Calculated properties

Compound, Space group, System, Functional, Remark, Result
tetragonal Hf₂FeIn(1 1 0) surface, "P4/mmm, no. 123", 10.7 Å thin film, WC, -, average DOS within approximately ±0.2 eV of the Fermi level 0.779 states/eV per atom
monoclinic Sc₂Pd₂Ge(1 0 0) surface, "C2/c, no. 15", 8.5 Å thin film, SG4, -, average DOS within approximately ±0.2 eV of the Fermi level 0.661 states/eV per atom
rhombohedral SrAu₂Cu(101̄0) surface, "R3̄m, no. 166", 5.1 Å thin film, HSE06, doubtful, average DOS within approximately ±0.2 eV of the Fermi level 0.330 states/eV per atom
triclinic Ba₄Au₃, "P1̄, no. 2", -, r²SCAN, -, average DOS within approximately ±0.2 eV of the Fermi level 0.659 states/eV per atom
orthorhombic Y₂RhNiAl(1 0 0) surface, "Imm2, no. 44", 6.2 Å thin film, LDA, -, average DOS within approximately ±0.2 eV of the Fermi level 0.707 states/eV per atom
Hf₅RuRh₄, -, "film, in (110) orientation,, roughly 9 Å in thickness, outermost Rh sites occupied by Ni", PBEsol, -, average DOS within approximately ±0.2 eV of the Fermi level 0.888 states/eV per atom
trigonal NiPtBi₂(112̄0) surface, "P3̄m1, no. 164", 8.5 Å thin film, r²SCAN, -, average DOS within approximately ±0.2 eV of the Fermi level 0.534 states/eV per atom
rhombohedral ScIr₂Ga₄(0001) surface, "R3̄m, no. 166", 6.9 Å thin film, r2SCAN+D3(BJ)+SOC, -, average DOS within approximately ±0.2 eV of the Fermi level 0.580 states/eV per atom
tetragonal Fe₂CoPt₂Ni(1 1 0) surface, "P4mm, no. 99", 3.7 Å thin film, PBEsol, -, average DOS within approximately ±0.2 eV of the Fermi level 1.074 states/eV per atom; spin polarization near the Fermi level -59.03 %; largest local magnetic moment (spin contribution) 3.117 Bohr magnetons
monoclinic Hf₂TiTe₆, "C2/m, no. 12", -, optB88-vdW, -, average DOS within approximately ±0.2 eV of the Fermi level 0.312 states/eV per atom
monoclinic ordered Rb₀.₅K₀.₅N₂(0 1 0) surface, "C2/m, no. 12", 4.4 Å thin film, PBEsol, -, average DOS within approximately ±0.2 eV of the Fermi level 0.799 states/eV per atom
tetragonal MgTaRh₂(1 0 0) surface, "I4/mmm, no. 139", 8.4 Å thin film, r²SCAN, -, average DOS within approximately ±0.2 eV of the Fermi level 0.780 states/eV per atom
Nb2GaC, R-3m, "(11-20) surface, 9.4 Å film", r2SCAN+D3(BJ)-ATM, -, average DOS within approximately ±0.2 eV of the Fermi level 0.537 states/eV per atom
orthorhombic Y₃CTe, "Cmcm, no. 63", -, HSE06, -, average DOS within approximately ±0.2 eV of the Fermi level 0.505 states/eV per atom
NiCu2Si, I-4m2, -, LDA, -, average DOS within approximately ±0.2 eV of the Fermi level 0.414 states/eV per atom; average Fermi velocity 7.087 10⁵ m/s
RhAl3, P63/mmc, "(0001) surface, 3.9 Å film", r²SCAN, -, average DOS within approximately ±0.2 eV of the Fermi level 1.397 states/eV per atom